Simulation summary

crystal; system; functional; remark; total electron ionization cross section at 100 eV [Å²]; total electron ionization cross section at 200 eV [Å²]; total electron ionization cross section at 500 eV [Å²]; total electron ionization cross section at 1000 eV [Å²]
gaseous InHCl2; name: dichlorohydridoindium; binary-encounter-Bethe (BEB) theory on Hartree-Fock orbitals with an ωB97M-V threshold; not checked against measurements; 9.93; 7.94; 4.75; 2.91
gaseous LaCl3(OMe2); name: trichloro(dimethyl ether)lanthanum; binary-encounter-Bethe (BEB) theory on Hartree-Fock orbitals with an ωB97M-V threshold; "not checked against measurements; Hartree-Fock's electronic state may differ from DFT's"; 20.5; 16.1; 9.36; 5.65